Calculated properties

crystal; symmetry; theory; result
C10H16CoN2O4S4; P2_1/c; r2SCAN+rVV10; "distance to the convex hull 297 meV atom⁻¹; cohesive energy E_c 4.33 eV atom⁻¹; ρ_calc 1.79 g/cm^3"
CsNbS6; Cc; r2SCAN+rVV10; "conduction-band density-of-states effective mass 4.4 m0; conduction-band effective DOS at room temperature 2.3e+20 cm^-3; energy separation to the next conduction band 0.04 eV; m_h 6.9 m0; effective hole mass for density of states calculations 9.9 m0; 300 K effective density of valence-band states N_V 7.9e+20 cm^-3"